Simulation summary

[r2SCAN] Rh4Cu15Au (P4/mmm): color coordinate L* = 83, CIELAB red-green coordinate a* = 1, CIELAB yellow-blue coordinate b* = 3, chroma C* = 4
[r2SCAN] CaAu3Ga2 (P63/mmc): color coordinate L* = 86, CIELAB red-green coordinate a* = -1, CIELAB yellow-blue coordinate b* = 2, chroma C* = 2
[r2SCAN] Hf2Rh3 (C2/m): color coordinate L* = 76, CIELAB red-green coordinate a* = 1, CIELAB yellow-blue coordinate b* = 4, chroma C* = 4
[r²SCAN+rVV10] Ta2NbTe6 (C2/m): color coordinate L* = 69, CIELAB red-green coordinate a* = 1, CIELAB yellow-blue coordinate b* = 2, chroma C* = 2
[r2SCAN] LaMg2In2 (I4/mmm): color coordinate L* = 80, CIELAB red-green coordinate a* = -2, CIELAB yellow-blue coordinate b* = 3, chroma C* = 3
[r2SCAN] Mg3PtAl3Sn2 (P-62m): color coordinate L* = 83, CIELAB red-green coordinate a* = 3, CIELAB yellow-blue coordinate b* = 0.00, chroma C* = 3
[r2SCAN] Hf2GaAl (P2_1/m): color coordinate L* = 74, CIELAB red-green coordinate a* = 1, CIELAB yellow-blue coordinate b* = 4, chroma C* = 4
[r2SCAN] MgVFe4 (F-43m): color coordinate L* = 80, CIELAB red-green coordinate a* = 3, CIELAB yellow-blue coordinate b* = -1, chroma C* = 3